We ran RPBE on a single Ru adatom on Cu(100) under 1.5% of biaxial tension (remark: the same calculation in r2SCAN+rVV10 missed its lab check on metal adatoms) and found that its adsorption energy from the free atom (negative if bound) is -3.233 eV.

We ran optB88-vdW//rev-vdW-DF2 on Co(tmeda)Cl2 + AlCl2 → Co(tmeda)Cl + AlCl3 with each species adsorbed on Al/Co-terminated CoAl(110) (tmeda: tetramethylethylenediamine) (remark: the same calculation in rev-vdW-DF2 missed its lab check; a lower minimum lies just before the saddle; only an estimate, as no saddle converged; the top lies below the separated reactants or products) and found that its activation barrier from the separately adsorbed reactants is -0.22 eV.

When a surface O atom (bonded to Si, and to Hf of the adsorbate; 0.4 Å below the adsorbate-free surface's top heavy atom) beside the adsorbed product of the step O-HfCl3* + MeNH2 → O-HfCl2(NHMe)* + HCl (earlier: HfCl4 binds at O-H and loses Cl as HCl) on α-cristobalite SiO2(101) with 4.9 single silanols per nm² (coverage 0.61 per nm²) is calculated with r2SCAN ΔSCF on r2SCAN+rVV10 geometries (remark: its lab check passed, but had no case like this; the product may have lower forms), the core-level O 1s binding energy (from the vacuum level of the adsorbate-free surface, calibrated to one measured line) is 537.10 eV, the core-level O 1s binding-energy shift (relative to the substrate's own line) is -0.88 eV, the initial-state part of the O 1s shift (relative to the substrate's own line) is -0.23 eV and the final-state (screening) part of the O 1s shift (relative to the substrate's own line) is -0.65 eV.

We ran ωB97M-V/SMD//B3LYP-D4 with 12 explicit outer waters on the formation of [ZrF6]²⁻ from [ZrF5(H2O)]⁻ and F⁻ with loss of H2O in aqueous solution (remark: this method missed its lab check; the method's mean absolute error on like measurements is 1.8 log units) and found that its log10 of the binding constant at 25 °C is 4.0 and its standard Gibbs energy of reaction at 25 °C is -23.1 kJ/mol.

When Mg/1H-NbS2 monolayer with one upper-face S monovacancy (one Mg atom, no substrate) is calculated with r2SCAN+rVV10 on rev-vdW-DF2 geometries (remark: not checked against measurements; noisy, as this method makes the sheet falsely magnetic), the barrier to pass through the sheet from where it lands (from above) is 2.31 eV and the barrier to pass through the sheet from where it lands (from below) is 2.45 eV.

We ran RPA+rSE@PBEsol//r2SCAN+rVV10 on SiCl4 adsorbed on hydroxylated wurtzite ZnO(10-10), with 3.0 terminal OH, 3.0 bridging OH and 3.0 H2O per nm² (coverage 0.75 per nm², intact) (remark: not checked against measurements; probably bound too strongly, as single excitations are large; partly dissociated, with a bond stretched by over 18%; at best metastable, as a reacted form is lower in r2SCAN+rVV10; a bond of the surface opens) and found that its adsorption energy (negative if bound) is -0.76 eV.

We ran ωB97M-V//ωB97X-D3(BJ) on gaseous CuCp(PMe3) (name: (cyclopentadienyl)(trimethylphosphine)copper) (remark: not checked against measurements) and found that its vertical ionization energy is 7.02 eV and its adiabatic ionization energy is 6.82 eV.

We ran ωB97X-D3(BJ) on the transition state of the gas-phase insertion SiH4 + SiH2 → Si2H6 (singlet path) and found that its magnitude of the imaginary frequency is 212 cm-1 and its total Hirshfeld charge on the first reactant's atoms is 0.15 e.